crystal & symmetry & case & functional & remark & result \\
\hline
tetragonal Ni$_3$IrGe$_2$Si$_2$ & I4mm, No. 107 & - & DFT-r2SCAN & - & DOS within ~0.2 eV of E$_F$ 0.221 states/eV per atom \\
In3Au & Fm-3m & - & DFT-PBE & - & volume 25 Å^3/atom \\
monoclinic Mo$_2$S$_3$Se & C2/m, No. 12 & -0.8% biaxial strain parallel to (100) & PBE+D3(BJ) & doubtful & effective mass of electrons 0.54 m_0 \\
trigonal In$_2$AlP$_3$ & P$\bar{3}$m1, No. 164 & - & DFT-PBEsol & - & DOS within ~0.4 eV of E$_F$ 0.408 states/eV per atom \\
orthorhombic WMo$_3$S$_8$ & Imm2, No. 44 & - & PBE+D3(BJ) & - & volume 17 Å^3/atom \\
cubic TaNbW$_2$ & F$\bar{4}$3m, No. 216 & - & rev-vdW-DF2 & - & E$_{form}$ -0.1 eV atom⁻¹ \\
orthorhombic InNbZr$_2$H$_6$ & Amm2, No. 38 & pressurized to 1.5 GPa & rVV10 & - & volume 11 Å^3/atom \\
trigonal ZnAl$_2$SnO$_6$ & P$\bar{3}$m1, No. 164 & -2% biaxial strain parallel to (0001) & PBE+D3(BJ) & - & volume 11 Å^3/atom \\